Computed values

According to DFT-LDA, MgLaYO4 [I4mm] has a me* of 0.55 m_e.

According to DFT (PBE), tetragonal V2O5 [#139] (keeping the Ta2O5 lattice) has an average nearest-neighbor distance of 1.919 Å and an average nearest-neighbor distance at the 5-coordinate V site of 1.930 Å.